Calculated properties

Crystal & Space group & Method & Onset of direct absorption at 1 per μm [eV] & Calculated onset above band gap [eV] & Onset of direct absorption at 10 per μm [eV] & Direct absorption at 589 nm [per μm] & Efficiency of an ideal solar cell 0.5 μm thick by direct absorption [%] \\
\hline
Li6 O6 Se1 & #148 & r²SCAN shifted to the HSE06 gap & 4.90 & 0.51 & 5.26 & 0.00 & 0.0 \\